Calculated properties

r2SCAN+D3(BJ)-ATM+SOC gives C1 N2 Nb4 (space group I-4m2, #119) a calculated band gap of 0.00 eV. HSE06 gives In5 N1 Sb4 (space group I-4, #82) a calculated band gap of 0.00 eV. HSE06+D3 predicts that In1 Se1 (space group C2/m, #12) (biaxially strained by +1.5% in the (100) plane, cell otherwise fixed) has a calculated band gap of 1.82 eV. In the lab, In1 Se1 (phase not stated) shows a band gap of 1.27 eV (single crystal, n-type, long-wavelength photoresponse cut-off, photocurrent spectrum cut-off). r2SCANh predicts that Sc2GaAl3P6 (space group P31m) has a calculated band gap of 2.58 eV. AM05 gives Hf1 Mo1 Ti1 Zn1 (space group F-43m, #216) a calculated band gap of 0.00 eV. M05-2X gives Ag1 F6 Na1 (space group R-3, #148) (uniaxial strain ∥ [1-100]: +2%) a calculated band gap of 7.25 eV. HSE06 gives Cs1 F6 Ge1 Li1 (space group P312, #149) (using the RbLiGeF6 cell parameters) a calculated band gap of 8.54 eV. rev-vdW-DF2 predicts that Co2 In1 Sc1 (space group Cmmm, #65) has a calculated band gap of 0.00 eV.